First-principles data

| Formula | Space group | Case | Theory | Average electron effective mass [m₀] |
|---|---|---|---|---|
| ordered Hf0.75Zr0.25S2 | #164 | two-dimensional structure, 1-layer | WC | 0.39 |